Q: What does DFT-LDA give for the (100) facet of BaZnInGa2 (#44) (11.3-Å-thick slab)?
A: The electron work function is 3.68 eV.

Task: estimate the BEEF-vdW result for the (311) facet of CuSn2 (#225) (9.6-Å-thick slab).
Answer: electron work function 4.31 eV

Task: estimate the GGA-PBEsol result for the (010) facet of VNiSi (#62) (5.3-Å-thick slab) (remark: doubtful).
Answer: electron work function 4.69 eV

Task: estimate the GGA-PBEsol result for the (001) facet of Ba3CaMg (#63) (12.5-Å-thick slab).
Answer: electron work function 2.54 eV